Calculated properties

Formula	Space group	Method	Remark	net magnetic moment μ [Bohr magnetons per atom]
PtNi3Fe2	P4/mmm, No. 123	MS-PBEl	-	1.31
L12 Cu3Fe	Pm-3m, No. 221	WC	not the ground state	0.66